## bare a-InGaZnO₄, surface In atom (bonded to 4 O, and to N of the adsorbate; 1.0 Å below the adsorbate-free surface's top heavy atom) beside intact adsorbed In(NMe2)3, surface concentration Γ = 0.86 nm⁻²
r2SCAN ΔSCF on r2SCAN+rVV10 geometries results
remark: its lab check passed, but had no case like this; one small patch, and a learned potential made the glass
In 3d5/2 binding energy shift relative to the substrate peak: -0.16 eV
initial-state component of the In 3d5/2 binding energy shift with respect to the substrate line: -0.16 eV
final-state contribution to the In 3d5/2 core-level shift relative to the substrate peak: 0.00 eV